[r2SCAN+SOC] Ta5W (Cmmm), (010) surface, 13.8 Å film: density of states within about 0.2 eV of the Fermi energy = 1.209 states/eV per atom
[PBEsol] trigonal VMnInF₆ (112̄0) (P312, trigonal), 11.0 Å thick layer: maximum site-projected spin moment = 4.323 Bohr magnetons
[HSE06] tetragonal PtCo₂Si₂ (100) (P4/mbm, tetragonal), 16.5 Å thick layer (remark: doubtful: a missing or small moment may come from starting with too little spin, or none): vacuum work function = 4.7 eV
[HSE06] orthorhombic Al₂GaIn₅As₈ (Amm2, orthorhombic): computed band-gap energy = 0.9 eV